First-principles data

[MACE-MPA-0 (machine-learned potential)] ScY2P (#166): VRH shear modulus G = 22.37 GPa, modulus of elasticity (Hill average) = 58.45 GPa, elastic stiffness c11 = 92.08 GPa, elastic stiffness c12 = 31.94 GPa, elastic stiffness c13 = 25.91 GPa, elastic stiffness c33 = 100.7 GPa
[SevenNet-l3i5 (machine-learned potential)] Mn5SSe3Te (R3m) (remark: not the ground state): VRH shear modulus G = 8.43 GPa, modulus of elasticity (Hill average) = 23.99 GPa, elastic stiffness c11 = 62.98 GPa, elastic stiffness c12 = 45.04 GPa, elastic stiffness c13 = 45.02 GPa, elastic stiffness c33 = 77.04 GPa
[PET-OMat-S (machine-learned potential)] BaAs (P-62m): VRH shear modulus G = 15.55 GPa, modulus of elasticity (Hill average) = 39.93 GPa, elastic stiffness c11 = 50.15 GPa, elastic stiffness c12 = 24.10 GPa, elastic stiffness c13 = 19.66 GPa, elastic stiffness c33 = 50.22 GPa
[DFT-PBEsol] TaNbW6 (#123): VRH shear modulus G = 129.1 GPa, modulus of elasticity (Hill average) = 337.6 GPa, elastic stiffness c11 = 456.2 GPa, elastic stiffness c12 = 222.4 GPa, elastic stiffness c13 = 195.6 GPa, elastic stiffness c33 = 486.3 GPa
[PET-OMAD-S (machine-learned potential)] TaMoSi (#69): VRH shear modulus G = 105.0 GPa, modulus of elasticity (Hill average) = 270.5 GPa, Poisson's ratio (Voigt–Reuss–Hill average) = 0.289, longitudinal sound velocity vl (polycrystalline) = 5.600 km/s, vt (polycrystal) = 3.053 km/s, Debye temperature from elastic constants = 411.1 K
[PET-MAD-S 1.6+D3(BJ) (machine-learned potential)] P8Se3S (#8): VRH shear modulus G = 26.68 GPa, modulus of elasticity (Hill average) = 60.98 GPa, frequency of the highest optical mode at Γ in the computed cell = 434.8 cm⁻¹, mixing enthalpy with respect to P21/m P2Se and P21/m P2S = 0.387 meV per atom, Poisson's ratio (Voigt–Reuss–Hill average) = 0.143
[PET-OMat-S (machine-learned potential)] Mo4S7Te (#160): VRH shear modulus G = 24.17 GPa, modulus of elasticity (Hill average) = 64.39 GPa, elastic stiffness c11 = 91.27 GPa, elastic stiffness c12 = 46.98 GPa, elastic stiffness c13 = 47.25 GPa, elastic stiffness c33 = 111.1 GPa
[SevenNet-0 (machine-learned potential)] Ba3SrCo2Pd2N2 (#69): VRH shear modulus G = 20.97 GPa, modulus of elasticity (Hill average) = 56.20 GPa, frequency of the highest optical mode at Γ in the computed cell = 812.0 cm⁻¹, Poisson's ratio (Voigt–Reuss–Hill average) = 0.340, longitudinal sound velocity vl (polycrystalline) = 3.751 km/s, vt (polycrystal) = 1.846 km/s
[DFT-PBEsol] FrCuO2 (#63): VRH shear modulus G = 11.51 GPa, modulus of elasticity (Hill average) = 30.96 GPa, Poisson's ratio (Voigt–Reuss–Hill average) = 0.345, longitudinal sound velocity vl (polycrystalline) = 2.870 km/s, vt (polycrystal) = 1.395 km/s, Debye temperature from elastic constants = 165.6 K
[PET-MAD-S 1.6 (machine-learned potential)] MgHf3N4 (Pm-3m): VRH shear modulus G = 174.3 GPa, modulus of elasticity (Hill average) = 422.1 GPa, elastic stiffness c11 = 532.3 GPa, elastic stiffness c12 = 99.14 GPa, elastic stiffness c44 = 150.6 GPa, Poisson's ratio (Voigt–Reuss–Hill average) = 0.211
[PET-OMAD-S (machine-learned potential)] Ti3Mo (#71): VRH shear modulus G = 35.19 GPa, modulus of elasticity (Hill average) = 96.16 GPa, Poisson's ratio (Voigt–Reuss–Hill average) = 0.366, longitudinal sound velocity vl (polycrystalline) = 5.182 km/s, vt (polycrystal) = 2.379 km/s, Debye temperature from elastic constants = 316.8 K; vs expt.: Ti0.75Mo0.25 (alloy, bcc (β), Im-3m): Debye temperature 320 K (calorimetric, low-temperature specific heat)
[PET-OMat-S (machine-learned potential)] CuNi4Al5 (P4/mmm): VRH shear modulus G = 66.49 GPa, modulus of elasticity (Hill average) = 173.5 GPa, elastic stiffness c11 = 189.5 GPa, elastic stiffness c12 = 130.0 GPa, elastic stiffness c13 = 127.1 GPa, elastic stiffness c33 = 187.6 GPa
[DFT-PBEsol] Au2CdSiSeS2Te (#8) (remark: doubtful: it relaxed to a cell whose proportions differ from the given one's by over 8%): VRH shear modulus G = 14.60 GPa, modulus of elasticity (Hill average) = 39.39 GPa, frequency of the highest optical mode at Γ in the computed cell = 453.1 cm⁻¹, mixing enthalpy with respect to Cm Au2CdSiS3Te and Cm Au2CdSiSe3Te = 3.369 meV per atom, Poisson's ratio (Voigt–Reuss–Hill average) = 0.349, longitudinal sound velocity vl (polycrystalline) = 2.969 km/s
[PET-MAD-S 1.6+D3(BJ) (machine-learned potential)] Fr2Se3 (Cmc21): VRH shear modulus G = 5.51 GPa, modulus of elasticity (Hill average) = 14.09 GPa, Poisson's ratio (Voigt–Reuss–Hill average) = 0.277, longitudinal sound velocity vl (polycrystalline) = 1.759 km/s, vt (polycrystal) = 0.977 km/s, Debye temperature from elastic constants = 95.31 K
[MACE-MPA-0 (machine-learned potential)] Mg2AgInS4 (#121): VRH shear modulus G = 15.56 GPa, modulus of elasticity (Hill average) = 42.48 GPa, elastic stiffness c11 = 60.91 GPa, elastic stiffness c12 = 48.72 GPa, elastic stiffness c13 = 47.08 GPa, elastic stiffness c33 = 65.57 GPa
[PET-OMat-S (machine-learned potential)] CoAl5 (#47): VRH shear modulus G = 32.67 GPa, modulus of elasticity (Hill average) = 88.57 GPa, Poisson's ratio (Voigt–Reuss–Hill average) = 0.355, longitudinal sound velocity vl (polycrystalline) = 6.305 km/s, vt (polycrystal) = 2.987 km/s, Debye temperature from elastic constants = 408.9 K
[DFT-PBEsol] Zn4SeTe3 (#25): VRH shear modulus G = 25.11 GPa, modulus of elasticity (Hill average) = 65.11 GPa, Poisson's ratio (Voigt–Reuss–Hill average) = 0.296, longitudinal sound velocity vl (polycrystalline) = 3.909 km/s, vt (polycrystal) = 2.103 km/s
[PET-OMAD-S (machine-learned potential)] Hf2ZrMoSi2 (#42): VRH shear modulus G = 85.08 GPa, modulus of elasticity (Hill average) = 213.6 GPa, Poisson's ratio (Voigt–Reuss–Hill average) = 0.255, longitudinal sound velocity vl (polycrystalline) = 5.178 km/s, vt (polycrystal) = 2.968 km/s, Debye temperature from elastic constants = 380.2 K
[MACE-MPA-0 (machine-learned potential)] HfNb5C3N3 (#156): VRH shear modulus G = 159.2 GPa, modulus of elasticity (Hill average) = 410.9 GPa, elastic stiffness c11 = 554.5 GPa, elastic stiffness c12 = 207.7 GPa, elastic stiffness c13 = 225.3 GPa, elastic stiffness c33 = 521.5 GPa
[MACE-MPA-0 (machine-learned potential)] Hf3ScTi4As4 (I4mm): VRH shear modulus G = 71.52 GPa, modulus of elasticity (Hill average) = 184.4 GPa, elastic stiffness c11 = 293.1 GPa, elastic stiffness c12 = 30.15 GPa, elastic stiffness c13 = 99.83 GPa, elastic stiffness c33 = 268.7 GPa
[PET-OMat-S (machine-learned potential)] BeMgGe2As4 (#121): VRH shear modulus G = 32.78 GPa, modulus of elasticity (Hill average) = 82.81 GPa, elastic stiffness c11 = 93.21 GPa, elastic stiffness c12 = 39.99 GPa, elastic stiffness c13 = 44.48 GPa, elastic stiffness c33 = 80.59 GPa
[PET-MAD-S 1.6 (machine-learned potential)] Na2KAt3 (#164): VRH shear modulus G = 5.00 GPa, modulus of elasticity (Hill average) = 13.09 GPa, elastic stiffness c11 = 17.51 GPa, elastic stiffness c12 = 7.17 GPa, elastic stiffness c13 = 9.36 GPa, elastic stiffness c33 = 16.13 GPa
[SevenNet-l3i5 (machine-learned potential)] Ti4AuIn3 (#123): VRH shear modulus G = 28.52 GPa, modulus of elasticity (Hill average) = 78.50 GPa, elastic stiffness c11 = 130.8 GPa, elastic stiffness c12 = 76.05 GPa, elastic stiffness c13 = 100.5 GPa, elastic stiffness c33 = 158.5 GPa
[MACE-MPA-0 (machine-learned potential)] MgCdHgZnO4 (#8): VRH shear modulus G = 26.91 GPa, modulus of elasticity (Hill average) = 74.10 GPa, frequency of the highest optical mode at Γ in the computed cell = 491.0 cm⁻¹, mixing enthalpy with respect to Cm MgCd2ZnO4 and Cm MgHg2ZnO4 = 0.868 meV per atom, Poisson's ratio (Voigt–Reuss–Hill average) = 0.377, longitudinal sound velocity vl (polycrystalline) = 4.550 km/s
[SevenNet-0+D3(BJ) (machine-learned potential)] Au4SnSiS6 (Cm): VRH shear modulus G = 5.46 GPa, modulus of elasticity (Hill average) = 15.08 GPa, Poisson's ratio (Voigt–Reuss–Hill average) = 0.380, longitudinal sound velocity vl (polycrystalline) = 2.009 km/s, vt (polycrystal) = 0.885 km/s, Debye temperature from elastic constants = 105.6 K
[PET-OMat-S (machine-learned potential)] YIn4As5 (#119): VRH shear modulus G = 12.27 GPa, modulus of elasticity (Hill average) = 33.93 GPa, elastic stiffness c11 = 80.64 GPa, elastic stiffness c12 = 23.04 GPa, elastic stiffness c13 = 38.71 GPa, elastic stiffness c33 = 69.68 GPa
[PET-MAD-S 1.6 (machine-learned potential)] HfTa2W3 (Amm2): VRH shear modulus G = 72.76 GPa, modulus of elasticity (Hill average) = 191.7 GPa, Poisson's ratio (Voigt–Reuss–Hill average) = 0.317, longitudinal sound velocity vl (polycrystalline) = 3.949 km/s, vt (polycrystal) = 2.043 km/s, Debye temperature from elastic constants = 263.1 K
[PET-OMat-S (machine-learned potential)] In2BNAs2 (#8): VRH shear modulus G = 35.41 GPa, modulus of elasticity (Hill average) = 92.20 GPa, Poisson's ratio (Voigt–Reuss–Hill average) = 0.302, longitudinal sound velocity vl (polycrystalline) = 4.617 km/s, vt (polycrystal) = 2.460 km/s, Debye temperature from elastic constants = 306.0 K
[DFT-PBEsol] HfZrO4 (Pmn21): VRH shear modulus G = 105.4 GPa, modulus of elasticity (Hill average) = 277.9 GPa, Poisson's ratio (Voigt–Reuss–Hill average) = 0.318, longitudinal sound velocity vl (polycrystalline) = 6.481 km/s, vt (polycrystal) = 3.346 km/s
[PET-OMat-S+D3(BJ) (machine-learned potential)] AlGeTe (#166): VRH shear modulus G = 19.20 GPa, modulus of elasticity (Hill average) = 47.62 GPa, elastic stiffness c11 = 85.69 GPa, elastic stiffness c12 = 21.85 GPa, elastic stiffness c13 = 9.53 GPa, elastic stiffness c33 = 42.10 GPa
[PET-OMat-S (machine-learned potential)] Ag2CuAl (P2/m): VRH shear modulus G = 28.37 GPa, modulus of elasticity (Hill average) = 77.99 GPa, Poisson's ratio (Voigt–Reuss–Hill average) = 0.375, longitudinal sound velocity vl (polycrystalline) = 4.179 km/s, vt (polycrystal) = 1.871 km/s, Debye temperature from elastic constants = 251.0 K
[MACE-MPA-0 (machine-learned potential)] Ba2SnPb3O6 (#1): VRH shear modulus G = 14.64 GPa, modulus of elasticity (Hill average) = 37.60 GPa, frequency of the highest optical mode at Γ in the computed cell = 488.6 cm⁻¹, mixing enthalpy with respect to C2/c BaSn2O3 and C2/c BaPb2O3 = -7.705 meV per atom, Poisson's ratio (Voigt–Reuss–Hill average) = 0.285, longitudinal sound velocity vl (polycrystalline) = 2.693 km/s